Computed values

r2SCAN with hybrid band edges gives amorphous Ta0.7Ca0.3O2.05 on 4H-SiC (remark: a learned potential made the glass; this method failed a lab check: barrier for electrons) an electron barrier of 0.389 eV. r2SCAN with HSE06 band edges gives Pd2Ga on SiGe(110) (remark: this method failed its lab check) an electron barrier of 0.78 eV and a hole barrier of 0.26 eV. r2SCAN with HSE06 band edges gives the ZnTe(110)–TaN interface (remark: this method failed a lab check: a barrier's change between two contacts on one III–V crystal; this method failed a lab check: a barrier's change between two nitrides or other such compounds on Si or Ge) an electron barrier of 0.92 eV and a hole barrier of 1.04 eV. r2SCAN+rVV10 with HSE06 band edges gives Mo(110) in contact with X1 oxyorthosilicate-type La$_2$SiO$_5$(100) an electron barrier of 2.19 eV. r2SCAN with HSE06 band edges predicts that the Si(111)–ScSi interface, with interfacial O (remark: this method failed its lab check) has an electron barrier of 0.37 eV and a hole barrier of 0.74 eV. r2SCAN with hybrid band edges predicts that the AlGaAs$_2$/HfO$_2$ interface (remark: a learned potential made the glass; this method failed its lab check) has an electron barrier of 1.353 eV and a hole barrier of 3.142 eV. hybrid DFT (HSE06) gives Sc-for-Ti substitution at the Ti$_5$Si$_3$/Si interface, Ti$_5$Si$_3$(10-11) ∥ Si(001) (impurity sheet density 1.69×10¹⁴ cm⁻²) (remark: an idealized interface; the same calculation in r2SCAN failed its lab check) an electron barrier of 0.16 eV and a hole barrier of 0.99 eV. r2SCAN with HSE06 band edges gives the InGaP$_2$(001)–NbO interface (remark: this method failed its lab check) an electron barrier of 1.07 eV and a hole barrier of 0.67 eV. r2SCAN with HSE06 band edges predicts that Hf on Si(110) has an electron barrier of 0.32 eV and a hole barrier of 0.80 eV. In the lab, Hf on Si shows a Schottky barrier for electrons of 0.58 eV (300 K) and a Schottky barrier for holes of 0.56 eV (single crystal, (100) face, p-type, H-terminated surface, as-deposited, I-V temperature dependence). r2SCAN with HSE06 band edges gives NbSn2 on Ge(001) (remark: this method failed its lab check) an electron barrier of 0.71 eV and a hole barrier of -0.06 eV. r2SCAN with HSE06 band edges gives Ni on CdZnTe2(001) (remark: this method failed a lab check: a barrier's change between two contacts on one III–V crystal; this method failed a lab check: a barrier's change between two nitrides or other such compounds on Si or Ge) an electron barrier of 0.78 eV and a hole barrier of 0.69 eV. r2SCAN+rVV10 with HSE06 band edges gives Al3Sc(111) on BeAl2O4(101) (olivine structure) an electron barrier of 4.00 eV. r2SCAN with HSE06 band edges gives the InGaP$_2$(001)–HfSi$_2$ interface (remark: this method failed a lab check: a barrier's change between two contacts on one III–V crystal; this method failed a lab check: a barrier's change between two nitrides or other such compounds on Si or Ge) an electron barrier of 0.88 eV and a hole barrier of 0.86 eV. r2SCAN+rVV10 with HSE06 band edges predicts that orthorhombic Mo$_2$C(111)/orthorhombic YCuS$_2$(100) (remark: this method failed a lab check: a barrier's change between two metals on one substrate) has an electron barrier of 0.79 eV and a hole barrier of 1.86 eV. r2SCAN+rVV10 with HSE06 band edges gives cubic LaPd$_3$(110)/monoclinic TiS$_3$(001) (remark: this method failed a lab check: a barrier's change between two metals on one substrate) an electron barrier of 0.28 eV and a hole barrier of 0.81 eV. r2SCAN+rVV10 with HSE06 band edges gives NiAl(110) in contact with bixbyite-type Sc$_2$O$_3$(110) an electron barrier of 2.04 eV. r2SCAN with hybrid band edges predicts that the ML MoSe$_2$/La$_{0.7}$Si$_{0.3}$O$_{1.65}$ interface (remark: a learned potential made the glass; this method failed its lab check) has an electron barrier of 3.182 eV and a hole barrier of 1.05 eV. r2SCAN with HSE06 band edges gives the 6H-SiC(0001)–Sc$_5$Si$_3$ interface (remark: this method failed its lab check) an electron barrier of 1.07 eV and a hole barrier of 1.84 eV. r2SCAN with HSE06 band edges predicts that YGe on SiGe(110) has an electron barrier of 0.73 eV and a hole barrier of 0.31 eV. r2SCAN with HSE06 band edges predicts that the Si(110)–VB interface (remark: this method failed its lab check) has an electron barrier of 0.53 eV and a hole barrier of 0.59 eV. r2SCAN with HSE06 band edges gives the Ge(001)–In interface an electron barrier of 0.75 eV and a hole barrier of -0.10 eV. When In on Ge is measured, the Schottky barrier for electrons is 0.64 eV (300 K, n-type; average where reported values spread). r2SCAN+rVV10 with HSE06 band edges gives orthorhombic MoP$_2$(010)/monoclinic As$_2$Te$_3$(100) (remark: this method failed a lab check: a barrier's change between two metals on one substrate) an electron barrier of 0.12 eV and a hole barrier of 0.54 eV. r2SCAN+rVV10 with HSE06 band edges predicts that Pnma Cr3C2(001) on Pm-3m PbTiO3(100) (remark: this method failed a lab check: a barrier's change between two metals on one substrate) has an electron barrier of 0.25 eV and a hole barrier of 2.45 eV. r2SCAN+rVV10 with HSE06 band edges predicts that tetragonal WSi$_2$(001)/monoclinic HfZrO$_4$(001) [ferroelectric hafnia (100)] (remark: this method failed a lab check: a barrier's change between two metals on one substrate) has an electron barrier of 1.50 eV and a hole barrier of 4.22 eV. r2SCAN with HSE06 band edges predicts that TaC on Ge(111) (remark: this method failed its lab check) has an electron barrier of 0.51 eV and a hole barrier of 0.14 eV. r2SCAN+rVV10 with HSE06 band edges gives Fm-3m NbC(100) on I4/mmm CsAuCl3(001) (remark: this method failed a lab check: a barrier's change between two metals on one substrate) an electron barrier of -0.01 eV and a hole barrier of 0.85 eV. r2SCAN+rVV10 with HSE06 band edges predicts that the Bi(01-12)/ML GaSe contact (remark: this method failed a lab check: a barrier's change between two contacts, against spectra) has an electron barrier of 0.818 eV and a hole barrier of 2.17 eV. r2SCAN+rVV10 with HSE06 band edges gives hexagonal Ru(0001)/monoclinic Nb$_2$O$_5$(100) (remark: this method failed a lab check: a barrier's change between two metals on one substrate) an electron barrier of 0.42 eV and a hole barrier of 3.69 eV. r2SCAN with HSE06 band edges predicts that the Ge(110)–ScPt$_3$ interface (remark: this method failed its lab check) has an electron barrier of 0.57 eV and a hole barrier of 0.08 eV. r2SCAN with HSE06 band edges predicts that the AlN(10-10)–ScGe interface (remark: this method failed its lab check) has an electron barrier of 2.35 eV and a hole barrier of 3.26 eV. r2SCAN with HSE06 band edges gives the BeTe(001)–Y interface (remark: this method failed a lab check: a barrier's change between two contacts on one III–V crystal; this method failed a lab check: a barrier's change between two nitrides or other such compounds on Si or Ge) an electron barrier of 0.91 eV and a hole barrier of 1.50 eV. r2SCAN+rVV10 with HSE06 band edges gives Sb(0001) in contact with B-type pentoxide-type Nb$_2$O$_5$(100) an electron barrier of 0.37 eV.